Crystal, Functional, W-H distance (new bond in the first product) [Å], W-H Mayer bond order (new bond in the first product), Hirshfeld charge on the W in the first product [e], H-Cl distance (new bond in the second product) [Å], H-Cl Mayer bond order (new bond in the second product)
gas-phase conversion of WH(O)₂Cl to WH₂(O)₂ via protonolysis by H₂ with release of HCl, ωB97X-D3(BJ), 1.73, 0.97, 0.78, 1.28, 0.99
gas-phase conversion of WH₂Cl₃ to WH₃Cl₂ via protonolysis by H₂ with release of HCl, ωB97X-D3(BJ), 1.68, 0.91, 0.41, 1.28, 0.99